Calculated properties

| compound | symmetry | method | calculated band gap [eV] |
|---|---|---|---|
| WRu₆Si₅ | Cmmm, #65 | PBEsol | 0.0 |